Simulation summary

crystal & system & theory & remark & result \\
\hline
Si substitution for Ti at the (113) TB of C54 TiSi2 & one antisite atom per 0.72 nm², with a the shortest axis and c the longest & DFT-PBEsol & not checked against measurements; the fracture surfaces are metastable & Rice-Wang change in reversible work of separation per antisite atom (negative if embrittling), antisite atom at its energetically preferred site on either cleaved surface -1.66 eV \\
Al substituting for Ni at the coincidence interface of NiAl(110) with bcc Ta(110) & one antisite atom per 0.70 nm², matched at 2:3 surface cells, rotated by 0°, Ta strained by 0.1% and 0.1% & DFT-PBEsol & the same calculation in r2SCAN missed its lab check; an idealized interface, with no sites tried inside the Ta; the conductor would break within itself first & Rice–Wang strengthening energy per antisite atom on the NiAl fracture surface (positive if strengthening, negative if embrittling) -0.69 eV \\
Al-for-Cu substitution at the (112)[1-10] symmetric tilt grain boundary in the θ phase CuAl2 & areal concentration: one antisite defect in every 0.83 nm² & RPBE & not checked against measurements; the fracture surfaces are metastable & Rice-Wang change in reversible work of separation per antisite atom (negative if embrittling), antisite atom at its energetically preferred site on either cleaved surface -0.35 eV \\
substitutional Mo on Si sites at the (112)[1-10] symmetric tilt grain boundary of C11b-MoSi2 & areal concentration: one antisite defect in every 0.82 nm² & RPBE & not checked against measurements & Rice-Wang change in reversible work of separation per antisite atom (negative if embrittling), antisite atom at its energetically preferred site on either cleaved surface 0.18 eV \\